Simulation summary

Task: estimate the r2SCAN + spin-orbit coupling result for SrYAgTe2Se (space group No. 63) (remark: The undoped crystal's own electrons and holes change the coefficient by 10 μV/K or more up to 10¹⁸ per cm³ at 900 K, and the second set's often at heavier doping and lower temperature too. Those values hang on the gap, and on giving electrons and holes the same relaxation time. r2SCAN usually makes a gap too narrow. HSE06 gives these bands a gap of 1.37 eV).
Answer: intrinsic thermopower at 600 K with a scattering rate proportional to the density of states 19 uV/K

Q: What does r2SCAN + spin-orbit coupling give for mobile electrons in ZnS (space group No. 156)?
A: The Seebeck coefficient (1e+18 cm⁻³ doping, 900 K) is -429 uV/K, the Seebeck coefficient (1e+19 cm⁻³ doping, 900 K) is -236 uV/K and the Seebeck coefficient (1e+20 cm⁻³ doping, 900 K) is -88 uV/K.

Task: estimate the r2SCAN+rVV10 with HSE06 band edges result for SrZrN2(10-14)/CuPN2(110) (remark: this method missed its lab check).
Answer: band offset VBM(SrZrN2) − VBM(CuPN2) 0.54 eV and band offset CBM(SrZrN2) − CBM(CuPN2) -1.60 eV

Q: What does r2SCAN+rVV10 with HSE06 band edges give for a fluorine-for-selenium substitution (F_Se) in Ge4TeSe3 (space group No. 160) (in the growth limit that most favours this defect) (remark: further charges may be stable)?
A: The midgap formation energy is 1.66 eV.

Q: What does r2SCAN with HSE06 band edges give for a potassium-for-barium substitution (K_Ba) in Ba3(BO3)P (space group No. 194) (defect at 4f (1/3, 2/3, 0.6), optimal synthesis conditions for its formation) (remark: further charges may be stable)?
A: The midgap formation energy is -0.07 eV.

Q: What does r2SCAN+U shifted to the HSE06 gap give for K6FeF12 (space group No. 148)?
A: The calculated absorption edge offset above E_g is 0.10 eV, the direct optical absorption onset E_onset at 10 μm⁻¹ is 4.99 eV, the coefficient of direct absorption for 589 nm light is 0.00 per μm and the theoretical maximum power conversion efficiency of a 0.5 μm thick solar cell from direct absorption is 4.9 %.

Task: estimate the r2SCAN meta-GGA result for LaNbIr2Al (space group No. 119).
Answer: V_zz at the Ir nucleus 18.1 ×10²¹ V/m², electric field gradient asymmetry η at the iridium nucleus 0.48, magnitude of the Ir quadrupole coupling constant 357 MHz and highest-frequency Ir NQR line 185 MHz

Q: What does HSE06 + spin-orbit coupling give for holes in BiSb3Te3S3 (space group Cm)?
A: The maximum PF/τ at 600 K with a Seebeck coefficient of at least 100 μV/K in magnitude is 24 ×10¹⁰ W/(m K² s).